{"compound": "α-cristobalite SiO2(101) with 4.9 single silanols per nm²", "system": "etch step (*O)2Si(OH)2 + H2O(g) + NH3(g) → (*O)Si(OH)3 + *OH + NH3(g) (H2O breaking the Si-O back bond, with NH3 as the proton's relay; once the site has reacted with 1 H2O), 1.63 nm² cell", "method": "HSE06-D3(BJ)//r2SCAN+rVV10 with a ωB97M-V cluster correction", "remark": "not checked against measurements; a better way to the gas may need less", "desorption energy of the gaseous product [eV]": 0.68}